Calculated properties

At the r2SCAN level, Th3Pt5 (space group No. 189) shows a calculated band gap Eg of 0.00 eV.
According to r2SCAN, Ti3GeN2 (space group P63/mmc) has a bulk elastic modulus of 210 GPa.
According to r2SCAN, a BaPd2InSn(201) slab (space group No. 129) has a surface energy of 0.80 J/m2.
At the HSE06 level, Bi3InS6 (space group No. 160) shows a calculated band gap Eg of 1.34 eV.
According to r2SCAN, Sc2Pt6B (space group No. 166) has a net magnetic moment μ of 0.00 μB per atom.
At the r2SCAN level, a ScAl2F9(0001) slab (space group No. 164) shows a surface energy of 0.93 J/m2.
At the r2SCAN level, a ThB2C2(112) slab (space group No. 127) shows a surface energy of 1.78 J/m2.
At the HSE06 level, BaBi2Mo4O16 (space group C2/c) shows a calculated band gap Eg of 3.90 eV.
In experiments on Ca3Al2O6 (Pa-3), the Young's modulus is 145 GPa. According to r2SCAN, Ca3Al2O6 (space group No. 12) has an elastic shear modulus of 31 GPa and a modulus of elasticity in tension of 78 GPa.
According to HSE06, KAuO2 (space group No. 47) has a calculated Eg^dir of 3.40 eV.
At the HSE06+D3 level, GaAlSeS2 (space group Cmc21) shows a calculated Eg^dir of 3.22 eV, a density ρ of 4.03 g cm⁻³ and a decomposition energy ΔEd (compound minus competing phases) of 22 meV per atom.
According to r2SCAN+rVV10, YInSe2 (space group No. 166) (remark: the crystal is unstable) has a decomposition energy for Se(s) loss of 1.04 eV per Se atom.
At the r2SCAN level, the (110) surface of TiBe (space group Pm-3m) shows a work function of 4.10 eV.
According to r2SCAN, Ti3Mn (space group Fm-3m) has a bulk elastic modulus of 90 GPa.
At the r2SCAN level, the (105) surface of Ti2Cu (space group I4/mmm) shows a work function of 3.95 eV.
At the r2SCAN+rVV10 level, Ca2CuZn2P3 (space group No. 194) shows an elastic shear modulus of 54 GPa and a modulus of elasticity in tension of 132 GPa.